We ran HSE06-D3(BJ)//r²SCAN+rVV10 on MoCl5 adsorbed on a full inhibitor layer of (dimethylamino)trimethylsilane (bound by SiMe3(NMe2) → SiC3H9* + C2H6N*; 0.8 per nm²) on clean a-HfO2 surface (1.19 nm² supercell) (remark: not checked against measurements; includes a rearrangement of the surface; one patch of a glass that a learned potential made) and found that its adsorption energy for molecular (undissociated) adsorption, negative if favourable is -3.54 eV.
We ran LDA + Kubo-Greenwood on PBEsol geometries on a random distribution of Si on the Mo sublattice of Mo5Si3 (I4/mcm) (concentration 10% on the molybdenum sublattice, 6.2 per 100 sites overall, frozen ions, orientationally averaged) (remark: not checked against measurements; may be somewhat high, as the method gives the perfect crystal a resistivity too) and found that its ρ_res is 134 micro-ohm cm and its concentration-normalised residual resistivity of the defects is 21 μΩ cm per % of sites.
We ran r²SCAN+rVV10 on the reaction CH3* + H* → CH4(g) (recombinative desorption) at two neighbouring rebonded atoms at a step's foot (Si-CH3 and Si-H) on otherwise clean Si(001)-2×1 with rebonded SB steps (4.73 nm² cell) (remark: not checked against measurements; a structure isn't fully relaxed; other bonds change too; the steps were kept buckled, though a level form with spins is lower in some methods) and found that its reaction energy with products at infinite separation is 2.06 eV and its reaction energy with products still adsorbed is 1.90 eV.
When the gas-phase dissociative ionization e⁻ + Hdmae → (CH3)2NCH2CH2 + OH⁺ + 2 e⁻ (parent molecule: 2-dimethylaminoethanol) is calculated with B2GP-PLYP-D3(BJ)//ωB97X-D3(BJ) (remark: this method's mean absolute error is over its lab check's limit), the thermochemical threshold at 0 K is 16.90 eV.
We ran CCSD(T)//ωB97X-D3(BJ) on the dissociation of an isolated AlCl(NH2) molecule into Al(NH2) and Cl⁻ upon capture of a free electron (remark: not checked against measurements) and found that its thermochemical threshold at 0 K is -0.26 eV.
We ran ωB97M-V/SMD//B3LYP-D4 on Si–O scission (cluster: Si(CH3)2(OH)-OH, model for: low-k OSG, etchant: aq. HF2⁻) (explicit solvation by 3 further H2O, 1 mol dm⁻³ etchant, by an associative mechanism) (remark: this method missed its lab check) and found that its Δ‡G at 25 °C (greatest increase from the reactants or any preceding local minimum) is 62.4 kJ mol⁻¹, its log10(k_Eyring/s⁻¹) per bond at 25 °C with 1 mol/L etchant is 1.9 and its Eyring log(k2/M⁻¹ s⁻¹) per bond at 25 °C and infinite dilution is 1.9.
When the gas-phase reaction AlBr3(AsH3) → AlBr3 + AsH3 is calculated with CCSD(T)//PBE0-D3(BJ), the bond dissociation energy at 298 K (as an enthalpy) is 58.0 kJ mol⁻¹.
When the band of the antisymmetric N-H stretch of weakly hydrogen-bonded NH2 bonded to Si (one mode per cell) at the reacting site before the step N-H* + SiH2I2 → N-SiH2I* + HI on β-Si3N4(0001) with 6.0 NH2 and 6.0 NH per nm² (1.5 nm² cell) is calculated with PBEsol (remark: not checked against measurements), the out-of-plane IR intensity per cell is 7.8 km/mol.
When the gas-phase dissociation SiH(NsBu2) → Si(NsBu2) + H is calculated with ωB97M-V//ωB97X-D3(BJ) (remark: not checked against measurements), the bond cleavage energy at 0 K is 3.30 eV.
We ran rev-vdW-DF2//r²SCAN+rVV10 on the reaction Ga(acac)* + F* + Hacac(g) → Ga(acac)2* + HF(g) at the added Ga atom (originally bonded to 6 F) on GaF3(01-12) with an extra GaF3 formula unit (2.01 nm² surface cell) (remark: not checked against measurements; a state may be metastable) and found that its ΔE of ligand uptake is -0.83 eV.
We ran PBEsol on a Be_Co center in CaF2-type CoSi2 (remark: not checked against measurements) and found that its Ω_rel is -0.4 Å^3, its slope of the defect formation energy versus biaxial strain in the (001) plane (tensile positive) is 4 meV/% and its strain derivative of the defect formation energy under uniaxial tension along [100] is 1 meV/%.
We ran a collision-limit estimate on CCSD(T)//PBE0-D3(BJ) on the gas-phase reaction ReEt(CO)5 → Re(CO)5 + Et (remark: not checked against measurements) and found that its log10 of the upper limit to the high-pressure-limit rate constant (s⁻¹) at 200 °C is -5.7, its log10 of the upper limit to the high-pressure-limit rate constant (s⁻¹) at 300 °C is -1.3 and its log10 of the upper limit to the high-pressure-limit rate constant (s⁻¹) at 400 °C is 1.7.
When the gas-phase dissociative electron attachment e⁻ + IrI4 → IrI3⁻ + I is calculated with CCSD(T)//ωB97X-D3(BJ) (remark: not checked against measurements; a ground state's spin is unsure), the thermochemical threshold at 0 K is -1.81 eV.
We ran HSE06 on Sn_W–V_S complex in free-standing monolayer 2H-WS2 (remark: not checked against measurements) and found that its Eb (isolated defects minus complex) for neutral pair from neutral constituents is 1.27 eV.
We ran RPBE//rev-vdW-DF2 on *SiClCH3 → *SiCH3 + *Cl on C54-TiSi2(111) (Si-terminated) (remark: not checked against measurements) and found that its surface reaction energy ΔE, each adsorbate in its own cell is 0.22 eV.
We ran HSE06 (partly with r²SCAN force constants) + T-matrix and Boltzmann transport on the oxygen monovacancy (V_O) in ZnInGaO4 (R3m) (orientationally averaged, ordered configuration, Ga1In3-coordinated O site, defect charge +2, 1×10²⁰ defects per cm³, scattering by free carriers not included) (remark: the same calculation in r2SCAN missed its lab check on dopants that give free carriers; the defect's scattering is probably a little low; the real, disordered material conducts heat much less well; probably a little high, from the phonon mesh; a lower structure may have been missed; this charge state may not be the stable one) and found that its relative lowering of the 300 K lattice thermal conductivity is 16 % and its defect contribution to the thermal resistivity at 300 K is 7.3 m K/kW.